DFT results

According to r2SCAN meta-GGA, AuPt₃Zr₂Hf₂ [#107] has a density of 14.42 g/cm³, a mean distance to the nearest neighbour of 2.756 Å, a lattice constant a of 4.975 Å, a lattice constant c of 12.30 Å, a mean distance from Au to its 14 nearest neighbours of 3.104 Å and a mean distance from Pt to its 14 nearest neighbours of 3.099 Å.
At the r2SCAN meta-GGA level, ordered Pt₅Se₀.₅S₃.₅ [#1] shows a density of 12.16 g/cm³, a mean distance to the nearest neighbour of 2.359 Å, a lattice constant a of 4.501 Å, a lattice constant b of 6.457 Å, a lattice constant c of 10.80 Å and a mean distance from Se to its 4 nearest neighbours of 2.480 Å.
According to r2SCAN meta-GGA, Ni₃CoTi₈ [#12] (remark: doubtful: a missing or small moment may come from starting with too little spin, or none) has a density of 5.960 g/cm³, a mean distance to the nearest neighbour of 2.589 Å, a mean distance from Co to its 8 nearest neighbours of 2.586 Å and a mean distance from Ni to its 8 nearest neighbours of 2.600 Å.
At the r2SCAN meta-GGA level, CuSr₂S₃ [#71] shows a density of 3.915 g/cm³, a mean distance to the nearest neighbour of 2.535 Å, a lattice constant a of 4.073 Å, a lattice constant b of 4.669 Å, a lattice constant c of 14.94 Å and a mean distance from S to its nearest neighbour of 2.312 Å.
According to DFT (PBEsol), Nb3Mo2CrC5N [Cm] (remark: not the ground state) has a density of 7.859 g/cm³, a mean distance to the nearest neighbour of 2.151 Å, a lattice constant a of 12.32 Å, a lattice constant b of 2.943 Å, a lattice constant c of 7.577 Å and a β of the conventional cell of 113.4 °.
According to r²SCAN+D3(BJ), Zr₂HfS₂Te₃Se [#8] has a density of 5.896 g/cm³, a mean distance to the nearest neighbour of 2.676 Å, a lattice constant a of 14.48 Å, a lattice constant b of 3.813 Å, a lattice constant c of 9.557 Å and a β of the conventional cell of 108.7 °.
According to r2SCAN meta-GGA, Zn₆AuCoPt₈ [#65] has a density of 15.84 g/cm³, a mean distance to the nearest neighbour of 2.663 Å, a lattice constant a of 5.688 Å, a lattice constant b of 14.32 Å, a lattice constant c of 5.688 Å and a mean distance from Au to its 12 nearest neighbours of 2.783 Å.
At the r2SCAN meta-GGA level, IrTa₃ [#223] shows a density of 17.92 g/cm³, a mean distance to the nearest neighbour of 2.649 Å, a lattice constant a of 5.146 Å and a mean distance from Ta to its 14 nearest neighbours of 2.990 Å.
At the r2SCAN meta-GGA level, Pd₆Mg₂B [#225] shows a density of 8.854 g/cm³, a mean distance to the nearest neighbour of 2.241 Å, a lattice constant a of 8.060 Å and a mean distance from Pd to its nearest neighbour of 2.067 Å.
At the DFT (PBEsol) level, Ta3Pt [Pm-3n] shows a density of 18.05 g/cm³, a mean distance to the nearest neighbour of 2.645 Å, a lattice constant a of 5.139 Å and a mean distance from Ta to its 14 nearest neighbours of 2.986 Å.
According to HSE06 hybrid DFT, Ni₂Y₂O₅ [#84] has a density of 6.102 g/cm³, a mean distance to the nearest neighbour of 1.983 Å, a lattice constant a of 6.239 Å, a lattice constant c of 5.247 Å and a mean distance from Y to its 8 nearest neighbours of 2.386 Å.
According to r2SCAN meta-GGA, GaFe₅ [#12] has a density of 8.082 g/cm³, a mean distance to the nearest neighbour of 2.460 Å, a lattice constant a of 8.591 Å, a lattice constant b of 4.078 Å, a lattice constant c of 5.015 Å and a β of the conventional cell of 125.3 °.
According to r2SCAN meta-GGA, ordered GaTe₀.₅S₂.₅ [#1] (remark: doubtful: two programs disagree under PBEsol) has a density of 3.365 g/cm³, a mean distance to the nearest neighbour of 2.281 Å, a lattice constant c of 6.765 Å and a mean distance from Ga to its 4 nearest neighbours of 2.289 Å.
At the r2SCAN meta-GGA level, ordered CdTe₀.₇₅Se₀.₂₅ [#215] shows a density of 5.631 g/cm³, a mean distance to the nearest neighbour of 2.746 Å, a lattice constant a of 6.453 Å, a mean distance from Se to its 4 nearest neighbours of 2.696 Å and a mean distance from Te to its 4 nearest neighbours of 2.829 Å.
According to DFT (PBEsol), Mn₄PtPd₂Co₂ [#12] has a density of 10.56 g/cm³, a lattice constant a of 10.67 Å, a lattice constant b of 3.836 Å, a lattice constant c of 5.942 Å, a β of the conventional cell of 105.4 ° and a mean distance from Pd to its 12 nearest neighbours of 2.671 Å.
At the r2SCAN meta-GGA level, Sc₄Y₄As₄Bi₃Sb [#160] shows a density of 6.434 g/cm³, a mean distance to the nearest neighbour of 2.871 Å, a lattice constant a of 8.287 Å, a lattice constant c of 20.62 Å, a mean distance from Sb to its 6 nearest neighbours of 3.025 Å and a mean distance from Bi to its 6 nearest neighbours of 3.047 Å.
According to r²SCAN+rVV10, Bi3GaS3TeSe2 [Pm] has a density of 6.372 g/cm³, a mean distance to the nearest neighbour of 2.619 Å, a lattice constant a of 6.916 Å, a lattice constant b of 4.041 Å, a lattice constant c of 10.41 Å and a β of the conventional cell of 105.0 °.
At the r2SCAN meta-GGA level, Pd₁₈Ta₂Cd₃Mg [#107] shows a density of 11.72 g/cm³, a mean distance to the nearest neighbour of 2.754 Å, a lattice constant a of 5.578 Å, a lattice constant c of 24.02 Å, a mean distance from Mg to its 12 nearest neighbours of 2.817 Å and a mean distance from Cd to its 12 nearest neighbours of 2.835 Å.
At the r2SCAN meta-GGA level, Al₂Zn₂Fe₃Mn [#69] shows a density of 6.556 g/cm³, a mean distance to the nearest neighbour of 2.579 Å, a lattice constant a of 7.065 Å, a lattice constant b of 7.518 Å, a lattice constant c of 7.767 Å and a mean distance from Fe to its 12 nearest neighbours of 2.635 Å.
According to DFT (PBEsol), Ga₁₂NiFe₃ [#38] has a density of 7.162 g/cm³, a mean distance to the nearest neighbour of 2.348 Å, a lattice constant a of 6.426 Å, a lattice constant b of 8.762 Å, a lattice constant c of 8.754 Å and a mean distance from Ni to its 9 nearest neighbours of 2.465 Å.
According to r2SCAN meta-GGA, Ga5AsNSb3 [Cm] has a density of 5.710 g/cm³, a mean distance to the nearest neighbour of 2.347 Å, a lattice constant a of 13.32 Å, a lattice constant b of 4.082 Å, a lattice constant c of 9.925 Å and a β of the conventional cell of 120.1 °.
According to r²SCAN+D3(BJ), Nb₆Si₃S₃Te₂Se [#157] has a density of 5.824 g/cm³, a mean distance to the nearest neighbour of 2.553 Å, a lattice constant a of 6.187 Å, a lattice constant c of 9.221 Å, a mean distance from Te to its 3 nearest neighbours of 2.835 Å and a mean distance from Se to its 3 nearest neighbours of 2.639 Å.
At the r2SCAN meta-GGA level, CuSrSb [#194] shows a density of 5.787 g/cm³, a mean distance to the nearest neighbour of 2.877 Å and a mean distance from Sb to its 3 nearest neighbours of 2.603 Å.
At the r2SCAN meta-GGA level, Zr₄CN₂O [#65] shows a density of 7.064 g/cm³, a mean distance to the nearest neighbour of 2.273 Å, a lattice constant a of 6.545 Å, a lattice constant b of 9.261 Å, a lattice constant c of 3.265 Å and a mean distance from C to its 6 nearest neighbours of 2.241 Å.
According to r²SCAN+rVV10, Mo₂WSTeSe₄ [#8] has a density of 7.422 g/cm³, a mean distance to the nearest neighbour of 2.511 Å, a lattice constant a of 17.25 Å, a lattice constant b of 3.325 Å, a lattice constant c of 6.943 Å and a β of the conventional cell of 107.0 °.
According to r2SCAN meta-GGA, ZrAg₃KS₄ [#215] has a density of 3.929 g/cm³, a mean distance to the nearest neighbour of 2.551 Å, a lattice constant a of 6.266 Å and a mean distance from S to its 5 nearest neighbours of 2.662 Å.
According to r2SCAN meta-GGA, ordered Sc₄Se₀.₅S₂.₅ [#71] has a density of 3.628 g/cm³, a mean distance to the nearest neighbour of 2.574 Å, a lattice constant a of 7.275 Å, a lattice constant b of 7.331 Å, a lattice constant c of 10.28 Å and a mean distance from S to its 6 nearest neighbours of 2.576 Å.
According to HSE06+D3, ordered P₂Se₁.₅S₁.₅ [#4] has a density of 2.975 g/cm³, a mean distance to the nearest neighbour of 2.161 Å, a lattice constant a of 4.565 Å, a lattice constant b of 10.22 Å, a lattice constant c of 10.93 Å and a β of the conventional cell of 90.54 °.
At the r2SCAN meta-GGA level, Zr₃TeSe₂ [#155] shows a density of 7.174 g/cm³, a mean distance to the nearest neighbour of 2.789 Å, a lattice constant a of 6.346 Å, a lattice constant c of 11.13 Å, a mean distance from Te to its 6 nearest neighbours of 2.845 Å and a mean distance from Se to its 6 nearest neighbours of 2.800 Å.
At the r2SCAN meta-GGA level, Ac₄O₄Br₃Cl [#107] shows a density of 7.488 g/cm³, a mean distance to the nearest neighbour of 2.780 Å, a lattice constant a of 6.073 Å, a lattice constant c of 15.00 Å, a mean distance from Br to its 18 nearest neighbours of 3.713 Å and a mean distance from Cl to its 18 nearest neighbours of 3.687 Å.
At the r2SCAN meta-GGA level, BeHg3Te3S [Pm] shows a density of 7.173 g/cm³, a mean distance to the nearest neighbour of 2.527 Å, a lattice constant a of 7.450 Å, a lattice constant b of 4.416 Å, a lattice constant c of 7.620 Å and a β of the conventional cell of 108.7 °.
According to DFT (PBEsol), In₂SrBaP₂ [#74] has a density of 4.818 g/cm³, a mean distance to the nearest neighbour of 2.673 Å, a lattice constant a of 6.196 Å, a lattice constant b of 6.228 Å, a lattice constant c of 18.45 Å and a mean distance from Sr to its 5 nearest neighbours of 3.099 Å.